DFT results

We ran r²SCAN+rVV10 shifted to the HSE06 gap on Cd2GeBr6 in P-31m and found that its photon energy hν at the 1 per micron onset of direct absorption is 3.97 eV, its calculated blueshift of the absorption onset from the bandgap is 0.68 eV, its photon energy hν at the 10 per micron onset of direct absorption is 4.12 eV, its direct optical absorption coefficient α at λ = 589 nm is 0.00 per μm and its ideal PCE at 0.5 μm absorber thickness (direct transitions only) is 0.1 %.

When GeVF4 in Pmn21 is calculated with r²SCAN+U shifted to the HSE06 gap, the photon energy hν at the 1 per micron onset of direct absorption is 3.38 eV, the calculated blueshift of the absorption onset from the bandgap is 0.27 eV, the photon energy hν at the 10 per micron onset of direct absorption is 5.76 eV, the direct optical absorption coefficient α at λ = 589 nm is 0.00 per μm and the ideal PCE at 0.5 μm absorber thickness (direct transitions only) is 1.9 %.

We ran r²SCAN shifted to the HSE06 gap on AgScCr2O8·2H2O in P-1 and found that its photon energy hν at the 1 per micron onset of direct absorption is 2.93 eV, its calculated blueshift of the absorption onset from the bandgap is 0.09 eV, its photon energy hν at the 10 per micron onset of direct absorption is 3.03 eV, its direct optical absorption coefficient α at λ = 589 nm is 0.00 per μm and its ideal PCE at 0.5 μm absorber thickness (direct transitions only) is 4.6 %.

We ran r²SCAN shifted to the HSE06 gap on Cr2EuCsO8 in P-3m1 and found that its photon energy hν at the 1 per micron onset of direct absorption is 3.35 eV, its calculated blueshift of the absorption onset from the bandgap is 0.00 eV, its photon energy hν at the 10 per micron onset of direct absorption is 3.51 eV, its direct optical absorption coefficient α at λ = 589 nm is 0.00 per μm and its ideal PCE at 0.5 μm absorber thickness (direct transitions only) is 1.9 %.

We ran r²SCAN shifted to the HSE06 gap on SrZrO2S in P4mm and found that its photon energy hν at the 1 per micron onset of direct absorption is 5.27 eV, its calculated blueshift of the absorption onset from the bandgap is 1.11 eV, its photon energy hν at the 10 per micron onset of direct absorption is 5.36 eV, its direct optical absorption coefficient α at λ = 589 nm is 0.00 per μm and its ideal PCE at 0.5 μm absorber thickness (direct transitions only) is 0.0 %.

We ran r²SCAN+rVV10 shifted to the HSE06 gap on InHg2CsBr4 in P1 and found that its photon energy hν at the 1 per micron onset of direct absorption is 3.05 eV, its calculated blueshift of the absorption onset from the bandgap is 0.14 eV, its photon energy hν at the 10 per micron onset of direct absorption is 3.92 eV, its direct optical absorption coefficient α at λ = 589 nm is 0.00 per μm and its ideal PCE at 0.5 μm absorber thickness (direct transitions only) is 3.8 %.

When NdAl3(BO3)4 in R32 is calculated with r²SCAN shifted to the HSE06 gap (remark: 4f levels left out), the photon energy hν at the 1 per micron onset of direct absorption is 7.26 eV, the calculated blueshift of the absorption onset from the bandgap is 0.13 eV, the photon energy hν at the 10 per micron onset of direct absorption is 8.14 eV, the direct optical absorption coefficient α at λ = 589 nm is 0.00 per μm and the ideal PCE at 0.5 μm absorber thickness (direct transitions only) is 0.0 %.

When Cs3Ca2PaSe6 in C2/m is calculated with r²SCAN+rVV10 shifted to the HSE06 gap, the photon energy hν at the 1 per micron onset of direct absorption is 3.10 eV, the calculated blueshift of the absorption onset from the bandgap is 0.07 eV, the photon energy hν at the 10 per micron onset of direct absorption is 3.36 eV, the direct optical absorption coefficient α at λ = 589 nm is 0.00 per μm and the ideal PCE at 0.5 μm absorber thickness (direct transitions only) is 3.2 %.

We ran r²SCAN+U shifted to the HSE06 gap on LiCrMo2O8 in P-1 and found that its photon energy hν at the 1 per micron onset of direct absorption is 3.97 eV, its calculated blueshift of the absorption onset from the bandgap is 0.01 eV, its photon energy hν at the 10 per micron onset of direct absorption is 4.62 eV, its direct optical absorption coefficient α at λ = 589 nm is 0.00 per μm and its ideal PCE at 0.5 μm absorber thickness (direct transitions only) is 0.0 %.

When diaspore (AlO(OH)) in Pnma is calculated with r²SCAN shifted to the HSE06 gap, the photon energy hν at the 1 per micron onset of direct absorption is 7.94 eV, the calculated blueshift of the absorption onset from the bandgap is 0.30 eV, the photon energy hν at the 10 per micron onset of direct absorption is 8.53 eV, the direct optical absorption coefficient α at λ = 589 nm is 0.00 per μm and the ideal PCE at 0.5 μm absorber thickness (direct transitions only) is 0.0 %.

We ran r²SCAN+U shifted to the HSE06 gap on RhCoNaF6 in P312 and found that its photon energy hν at the 1 per micron onset of direct absorption is 4.36 eV, its calculated blueshift of the absorption onset from the bandgap is 0.18 eV, its photon energy hν at the 10 per micron onset of direct absorption is 5.88 eV, its direct optical absorption coefficient α at λ = 589 nm is 0.00 per μm and its ideal PCE at 0.5 μm absorber thickness (direct transitions only) is 0.0 %.

When CoZnF4 in C2/c is calculated with r²SCAN+U shifted to the HSE06 gap, the photon energy hν at the 1 per micron onset of direct absorption is 6.05 eV, the calculated blueshift of the absorption onset from the bandgap is 1.12 eV, the photon energy hν at the 10 per micron onset of direct absorption is 6.85 eV, the direct optical absorption coefficient α at λ = 589 nm is 0.00 per μm and the ideal PCE at 0.5 μm absorber thickness (direct transitions only) is 0.0 %.

We ran r²SCAN shifted to the HSE06 gap on CsNa(NO3)2 in C2/c and found that its photon energy hν at the 1 per micron onset of direct absorption is 5.55 eV, its calculated blueshift of the absorption onset from the bandgap is 0.17 eV, its photon energy hν at the 10 per micron onset of direct absorption is 6.81 eV, its direct optical absorption coefficient α at λ = 589 nm is 0.00 per μm and its ideal PCE at 0.5 μm absorber thickness (direct transitions only) is 0.0 %.

We ran r²SCAN shifted to the HSE06 gap on Mg5Ca3Si8O24 in P1 and found that its photon energy hν at the 1 per micron onset of direct absorption is 6.98 eV, its calculated blueshift of the absorption onset from the bandgap is 0.22 eV, its photon energy hν at the 10 per micron onset of direct absorption is 8.28 eV, its direct optical absorption coefficient α at λ = 589 nm is 0.00 per μm and its ideal PCE at 0.5 μm absorber thickness (direct transitions only) is 0.0 %.

When K5H3F2 in C2/m is calculated with r²SCAN shifted to the HSE06 gap, the photon energy hν at the 1 per micron onset of direct absorption is 5.22 eV, the calculated blueshift of the absorption onset from the bandgap is 0.20 eV, the photon energy hν at the 10 per micron onset of direct absorption is 5.37 eV, the direct optical absorption coefficient α at λ = 589 nm is 0.00 per μm and the ideal PCE at 0.5 μm absorber thickness (direct transitions only) is 0.0 %.

When Y5Si3N9 in Cmce is calculated with r²SCAN shifted to the HSE06 gap, the photon energy hν at the 1 per micron onset of direct absorption is 3.47 eV, the calculated blueshift of the absorption onset from the bandgap is 0.46 eV, the photon energy hν at the 10 per micron onset of direct absorption is 3.96 eV, the direct optical absorption coefficient α at λ = 589 nm is 0.00 per μm and the ideal PCE at 0.5 μm absorber thickness (direct transitions only) is 1.7 %.